Within HISS, H_i near the SiO$_{2}$/4H-SiC interface on the polar c-plane faces (1.2 Å into the amorphous SiO2 from interface 1, the Si face, (0001), of 4H-SiC against SiO2, bonded to 1 C at charge +2, bonded to 1 Si at charge -1) (remark: one site in one model; the same calculation in HSE06 missed its lab check) is found to have a +1/0 trap level above the valence band edge of 4H-SiC of 1.93 eV.